First-principles data

Calculations on Rb2LiFeF6 in P-3m1 with DFT (PBE) yield a formation enthalpy of -2.63 eV per atom.
Calculations on Sc2YInO6 in R3, rhombohedral with DFT (PBE) (remark: doubtful: it includes the strain energy of another functional's geometry) yield a formation enthalpy of -3.00 eV per atom.
With PET-MAD-S 1.6+D3(BJ) (machine-learned potential), we obtain for Bi2TeSe2 in C2/m, monoclinic a formation enthalpy of -0.41 eV per atom. In experiments on Bi2TeSe2 (R-3m), the formation enthalpy is -128 kJ/mol.
With DFT (r2SCAN), we obtain for a freestanding sheet of In3Se2S a formation enthalpy of -0.67 eV per atom.
With PET-OMAD-S (machine-learned potential), we obtain for SnZnSSe in R3m (remark: doubtful: it includes the strain energy of another functional's geometry) a formation enthalpy of -0.45 eV per atom.
With DFT (PBEsol), we obtain for Cs2Pb2BrCl5 in I4/mmm, tetragonal a formation enthalpy of -1.53 eV per atom.
Calculations on Ga3Sc2AlP6 in P31m, trigonal with r2SCAN+rVV10 (remark: doubtful: it includes the strain energy of another functional's geometry) yield a formation enthalpy of -0.67 eV per atom.
With PBE+D3(BJ), we obtain for a freestanding sheet of FeTaSe4 in Cm, monoclinic (1 ML) a formation enthalpy of -0.46 eV per atom.
Calculations on a freestanding sheet of FeNbSe4 in Cm, monoclinic (1 ML) with r2SCAN+rVV10 (remark: doubtful: it includes the strain energy of another functional's geometry) yield a formation enthalpy of -0.49 eV per atom.
Calculations on Ni8Al4Bi3Sb in Cm, monoclinic with DFT (r2SCAN) (remark: doubtful: it includes the strain energy of another functional's geometry) yield a formation enthalpy of -0.15 eV per atom.
With DFT (LDA), we obtain for Pd2IrNiSi8 in P2/m (remark: doubtful: it includes the strain energy of another functional's geometry) a formation enthalpy of -0.40 eV per atom.
With WC, we obtain for TiNbC2 in P4/mmm (remark: doubtful: it includes the strain energy of another functional's geometry) a formation enthalpy of -0.82 eV per atom.